single-silanol-terminated (101) surface of α-cristobalite SiO2 with a hydroxyl density of 4.9 nm⁻², etch step (*O)3SiH + HF(g) + H2O(g) → (*O)2SiHF + *OH + H2O(g) (HF breaking the Si-O back bond, with H2O as the proton's relay), 1.63 nm² cell by HSE06-D3(BJ)//r²SCAN+rVV10 (remark: not checked against measurements) → E_coads (both molecules before reaction, negative when bound) -1.29 eV, ΔE (separated reactants → separated products) 0.09 eV, E(separated products) − E(separated reactants) at the best site found -0.38 eV, E(adsorbed products) − E(separated reactants) -0.40 eV